Simulation summary

Compound & System & Functional & Remark & Result \\
\hline
the reaction BH3* → BH2* + H* on Mo(110) precovered with 4.5 N(CH3)2 per nm² & 1.12 nm² cell & harmonic transition-state theory on optB88-vdW//rev-vdW-DF2 & the same calculation in rev-vdW-DF2 missed its lab check on clean surfaces' barriers; the layer rearranges into a higher form than its reference, and a lower one may exist; any barrier to entering the layer is left out & log10 of the reactive sticking coefficient at 300 °C, neglecting site blocking by the layer 0.0 \\
amorphous In-Ga oxide (In:Ga = 1:1) & In atom (bonded to 5 O; 3.23 Å from the defect) at an O vacancy (charge 0; the missing O was bonded to 3 In and 1 Ga; nearest metals Ga at 1.6 Å, In at 2.1 Å, In at 2.3 Å, In at 2.6 Å and In at 3.2 Å) & r²SCAN & not checked against measurements; a learned potential made the glass; with the core hole its sign may differ & initial-state chemical shift of the In 1s binding energy from its mean in the defect-free film 0.40 eV; initial-state indium 1s core-electron binding energy minus that of the same atom without the defect 0.04 eV \\
single zinc adatom at a close-packed step of Nb(110) & - & GGA-PBEsol & the same calculation in r2SCAN+rVV10 missed its lab check on metal adatoms & adsorption energy at the base of the step, with respect to an isolated atom (negative means binding) -2.232 eV \\
a-InGaO (In:Ga = 1:2) & In atom (bonded to 6 O at 2.07 to 2.35 Å), defect-free, melt-quenched sample 8 & r²SCAN & such values missed their lab check, which had only other elements; a learned potential made the glass; the sign means little, as η is near 1 & ¹¹⁵In NQCC (C_Q) 239 MHz; electric field gradient asymmetry parameter 0.96 \\